Simulation summary

Task: estimate the r2SCAN+rVV10 result for MoOCl4 adsorbed on a full inhibitor layer of butanal (bound by butanal → C4H7O* + ½ H2; 5.9 per nm²), less one molecule per cell, on clean Mo(110) (1.54 nm² cell) (remark: it binds more strongly between the inhibitors; the adsorbed precursor is ionized, so this holds only at about one per cell).
Answer: d_min(Mo_molecule–H_inhibitor) 2.99 Å, z(Mo, precursor) − z(top heavy atom, undisturbed layer) 1.0 Å and sum of the Bader net atomic charges over the adsorbed molecule -0.85 e